DFT results

| Crystal | Case | Functional | Remark | Result |
|---|---|---|---|---|
| adlayer of Cp on Mo(110) | A = 1.75 nm² | RPBE//rev-vdW-DF2 | not checked against measurements | mean formation energy per adsorbate at 0.6 per nm², against CH$_{4}$(g) and H$_{2}$(g) 5.27 eV; mean formation energy per adsorbate at 1.1 per nm², against CH$_{4}$(g) and H$_{2}$(g) 5.31 eV; mean formation energy per adsorbate at 1.7 per nm², against CH$_{4}$(g) and H$_{2}$(g) 5.35 eV; mean formation energy per adsorbate at 2.3 per nm², against CH$_{4}$(g) and H$_{2}$(g) 5.44 eV; mean formation energy per adsorbate at 2.9 per nm², against CH$_{4}$(g) and H$_{2}$(g) 5.62 eV; mean formation energy per adsorbate at 3.4 per nm², against CH$_{4}$(g) and H$_{2}$(g) 5.95 eV |
| CHC adsorbed on Ru(10$\bar{1}$1) | A = 0.93 nm² | optB88-vdW//rev-vdW-DF2 | - | mean formation energy per adsorbate at 1.1 per nm², against CH$_{4}$(g) and H$_{2}$(g) 1.66 eV; mean formation energy per adsorbate at 2.2 per nm², against CH$_{4}$(g) and H$_{2}$(g) 1.63 eV; mean formation energy per adsorbate at 3.2 per nm², against CH$_{4}$(g) and H$_{2}$(g) 1.65 eV; mean formation energy per adsorbate at 4.3 per nm², against CH$_{4}$(g) and H$_{2}$(g) 1.77 eV; mean formation energy per adsorbate at 5.4 per nm², against CH$_{4}$(g) and H$_{2}$(g) 1.88 eV; mean formation energy per adsorbate at 6.5 per nm², against CH$_{4}$(g) and H$_{2}$(g) 2.00 eV |
| adlayer of C atoms on Mo/Si-terminated t-MoSi$_{2}$(110) | A = 1.25 nm² | r2SCAN+rVV10//rev-vdW-DF2 | not checked against measurements; the surface itself rearranges; lies above a mixture of thinner and denser layers in rev-vdW-DF2 | mean formation energy per adsorbate at 5.6 per nm², against CH$_{4}$(g) and H$_{2}$(g) 2.35 eV |
| an adlayer of atomic O on Si/Ti-terminated C54-TiSi2(131) (axes a < b < c) | 1.11 nm² cell | optB88-vdW//rev-vdW-DF2 | not checked against measurements | mean energy of formation per adsorbate from O$_{2}$(g) at 0.9 per nm² -4.41 eV; mean energy of formation per adsorbate from O$_{2}$(g) at 2.7 per nm² -4.35 eV; mean energy of formation per adsorbate from O$_{2}$(g) at 5.4 per nm² -4.15 eV |
| Al(CH$_{3}$) adsorbed on Ir(211) | A = 1.09 nm² | RPBE//rev-vdW-DF2 | not checked against measurements; a forced packing, past saturation | average formation energy per adsorbate at a coverage of 11.9 nm⁻², relative to bulk Al and gas-phase CH$_{4}$ and H$_{2}$ -0.36 eV; average formation energy per adsorbate at a coverage of 12.8 nm⁻², relative to bulk Al and gas-phase CH$_{4}$ and H$_{2}$ -0.11 eV |